Simulation summary

crystal	symmetry	method	minimum palladium–silver bond distance d_min [angstrom]	minimum lanthanum–palladium bond distance d_min [angstrom]
La3Pd4Ag2	C2/m	DFT-r2SCAN	2.70	2.98